## Y2IrNiAl (Imm2)
r²SCAN results
lattice constant a: 4.147 Å
lattice constant b: 8.464 Å
lattice constant c: 5.540 Å